DFT results

Formula	Space group	Theory	Volume per atom [Å³ per atom]
CeMo3B4O12	R32	r²SCAN+U	11.3